Q: What does RPBE//rev-vdW-DF2 give for adsorbed SiH₃Cl → adsorbed SiH₂Cl + adsorbed H on Co/Si-terminated CoSi(100) bearing 1.3 iPr-amd ligands per nm² (1.56 nm² cell, iPr-amd: N,N'-diisopropylacetamidinate)?
A: The activation energy of the reverse reaction from the separately adsorbed products is 0.66 eV and the transition-state energy referenced to the vapor-phase reactant is -0.07 eV.

Task: estimate the RPBE//rev-vdW-DF2 result for the breakup of surface-bound HCOOH into adsorbed HCO and OH fragments on the (110) face of molybdenum already carrying 4.5 N(CH₃)₂ per square nanometer (supercell area of 1.12 nm²) (remark: the layer rearranges into a higher form than its reference, and a lower one may exist).
Answer: activation energy of the reverse reaction from the separately adsorbed products 1.79 eV and transition-state energy relative to that on the clean surface, both referenced to the gas phase 1.49 eV

Task: estimate the RPBE//rev-vdW-DF2 result for the surface step HCOOH* + O* → HCOO* + OH* on an Ru(10-15) slab carrying 8.9 preadsorbed O atoms per nm² (supercell area of 1.35 nm²) (remark: the layer rearranges into a higher form than its reference, and a lower one may exist; the search may have missed a lower arrangement of the layer).
Answer: activation energy of the reverse reaction from the separately adsorbed products 0.79 eV and transition-state energy relative to that on the clean surface, both referenced to the gas phase 1.35 eV

Task: estimate the rev-vdW-DF2 result for the reaction SiH2I2* → SiHI2* + H* on Si-terminated NbSi2(10-12) precovered with 3.9 N(CH3)2 per nm² (1.53 nm² cell) (remark: this method missed its lab check on clean surfaces' barriers; the surface itself rearranges; a bond is so stretched that an adsorbate may be little more than its pieces; the layer rearranges into a higher form than its reference, and a lower one may exist; an adsorbed state may be short-lived; only an estimate, as no saddle converged).
Answer: activation energy of the reverse reaction from the separately adsorbed products 1.20 eV